[r2SCAN+rVV10] otherwise H-covered 4H-SiC(000-1), reaction SiH2Cl* + H* → SiH2* + HCl(g) (elimination from an adsorbed fragment; the group's Cl leaves with the other site's H, and its Si atom bonds to that site) at two neighbouring top atoms (C-SiH2Cl and C-H), 0.98 nm² cell (remark: its k-points omit Γ, so the gap may be too wide): vacuum-referenced highest occupied level of the unreacted slab = -4.83 eV, lowest unoccupied orbital energy of the unreacted slab on the vacuum scale = -1.60 eV, highest occupied orbital energy E_HOMO of the reacted slab (vacuum level at zero, any gaseous product desorbed) = -4.54 eV
[r²SCAN] hexagonal lanthana (P-3m1, No. 164), H_i-H_i, charge +2, at a 4-fold site of O, C1 but nearly Cs symmetry, local vibrational mode: the 2nd highest of 6, shared by the defect's H and H: KE(H)/KE(mode) for one of the defect's two H atoms = 0.68, fraction of the mode's kinetic energy on the other of the two defect H atoms = 0.25, fraction of the mode's kinetic energy on one O atom 0.99 Å from the defect H atom = 0.05, angle between the c axis and the displacement of one of the two H atoms in the defect = 63 °
[LAK ΔSCF on r2SCAN geometries] amorphous SiO2 between W(110) electrodes with 1.8 more O per nm², mean line of the regular Si atoms 3 to 5.5 Å from the metal in the amorphous SiO2 in a stack (remark: one small model of the interface; the stack has a lower, rebuilt form; the oxide's binding energies are probably too high): Si 2p core-electron binding energy (CEBE) from the Fermi level, with one-line calibration to experiment = 103.51 eV
[RPBE//rev-vdW-DF2] Al(CH3)3 adsorbed on Al/Rh-terminated RhAl(110) (remark: the same calculation in rev-vdW-DF2 missed its lab check): chemisorption or physisorption energy (negative if bound) = -0.42 eV, formation energy referenced to solid Al and gas-phase CH4 and H2 = 1.68 eV